ε-InSe / PBE+D3(BJ) / lowest Γ-point phonon frequency excluding acoustic modes (imaginary reported as negative) 19.37 cm-1
GeSe2 (space group P6222) / PET-OMat-S (machine-learned potential) / atomic volume 36.0 Å³ per atom